Computed values

TiNi2Al in I4/mmm was studied in PBEsol+DMFT, where its maximum long-time d-shell magnetic moment in the paramagnetic phase equals 0.127 μ_B, its largest instantaneous d-shell magnetic moment equals 1.605 μ_B and its quasiparticle mass renormalisation equals 1.294. Within PBEsol+DMFT, CoZr2 in I4/mmm, tetragonal (with the lattice vectors of Ti2Co) is found to have a maximum long-time d-shell magnetic moment in the paramagnetic phase of 0.233 μ_B, a largest instantaneous d-shell magnetic moment of 1.419 μ_B and a quasiparticle mass renormalisation of 1.218.